Computed values

formula, space group, theory, volume [Å³/atom]
orthorhombic Si2 Ta1 Ti1, "Cmmm, orthorhombic", DFT (PBE), 15.4